r²SCAN+U predicts that LiUSiO₅ in #15 has a volume of 14.0 Å³ per atom.
r²SCAN+rVV10 predicts that AgPuI₄ (silver plutonium iodide) in #10 has a volume of 38.0 Å³ per atom.